First-principles data

PET-OMAD-S (machine-learned potential) predicts that a 2D sheet of SnSb$_2$S$_2$Te$_2$ (ε$_{biax}$ = +2% in plane) has an energy relative to the unstrained cell of 2.888 meV/atom and a mean in-plane stress, positive in tension of 1.121 N/m.
PET-MAD-S 1.6 (machine-learned potential) gives Cd$_3$ZnS$_4$ (Pm) (biaxial ε$_∥$ = -1%, (001) plane) an energy relative to the unstrained cell of 1.559 meV/atom and a mean in-plane stress, positive in tension of -1.059 GPa.
LDA gives CaZrC$_4$ (P$\bar{1}$) (biaxial ε$_∥$ = +3.6%, (001) plane) (remark: doubtful: it includes the strain energy of another functional's geometry) an energy relative to the unstrained cell of 20.44 meV/atom.
GGA-PBEsol gives Cs$_2$Ag$_4$Cl$_4$IBr (Pm) (-2.4% uniaxial strain parallel to [001]) an energy relative to the unstrained cell of 0.278 meV/atom and a uniaxial stress, positive in tension of -0.121 GPa.
GGA-PBEsol predicts that HP3-SiS$_2$ (-4.5% uniaxial strain parallel to [100]) has an energy relative to the unstrained cell of 4.316 meV/atom and a uniaxial stress, positive in tension of -1.388 GPa.
MACE-MPA-0 (machine-learned potential) predicts that PbHfO$_3$ (Amm2) (biaxial ε$_∥$ = -1.2%, (100) plane) has an energy relative to the unstrained cell of 3.918 meV/atom and a mean in-plane stress, positive in tension of -3.688 GPa.
GGA-PBEsol predicts that Cu6GaSn (Pmm2) (+1.6% biaxial strain in the (001) plane, other dimensions held) has an energy relative to the unstrained cell of 5.625 meV/atom and a mean in-plane stress, positive in tension of 4.521 GPa.
MEAM (force field) gives MnCo$_7$ (P4/mmm) (+4.5% uniaxial strain parallel to [100]) an energy relative to the unstrained cell of 10.95 meV/atom and a uniaxial stress, positive in tension of 7.115 GPa.
PET-OMat-S (machine-learned potential) predicts that Mn$_3$Co$_3$Pt$_2$ (P4mm) (-1.2% uniaxial strain parallel to [110]) (remark: not the ground state) has an energy relative to the unstrained cell of 1.169 meV/atom and a uniaxial stress, positive in tension of -2.381 GPa.
EAM (force field) predicts that hcp Re (uniaxial [1$\bar{1}$00] strain of +1.6%, laterally clamped) has an energy relative to the unstrained cell of 7.109 meV/atom and a uniaxial stress, positive in tension of 9.630 GPa.
MACE-MPA-0 (machine-learned potential) gives MnFePt3Ni3 (P-4m2) (-1.5% biaxial strain in the (001) plane) an energy relative to the unstrained cell of 5.598 meV/atom and a mean in-plane stress, positive in tension of -4.618 GPa.
GGA-PBE predicts that InAlS$_3$ (R3c) (applied [11$\bar{2}$0]–[0001] shear of +4.5%) has an energy relative to the unstrained cell of 3.846 meV/atom and a shear stress of 1.363 GPa.
MACE-MPA-0+D3(BJ) (machine-learned potential) predicts that W$_2$S$_3$Se (Cm) (-1.5% uniaxial strain parallel to [010]) has an energy relative to the unstrained cell of 3.050 meV/atom and a uniaxial stress, positive in tension of -3.594 GPa.
GFN1-xTB (tight binding) predicts that HfSi$_2$N$_4$ (Pm) (-2% uniaxial strain parallel to [010]) has an energy relative to the unstrained cell of 4.101 meV/atom and a uniaxial stress, positive in tension of -5.325 GPa.
PET-OMAD-S (machine-learned potential) predicts that Ta$_3$NbO$_{10}$ (Pmm2) (biaxial ε$_∥$ = +2%, (100) plane) has an energy relative to the unstrained cell of 14.24 meV/atom and a mean in-plane stress, positive in tension of 8.522 GPa.
CHGNet 0.3.0 (machine-learned potential) gives HfTi$_3$O$_8$ (C2/m) (applied [100]–[010] shear of +1.5%) an energy relative to the unstrained cell of 0.683 meV/atom and a shear stress of 1.319 GPa.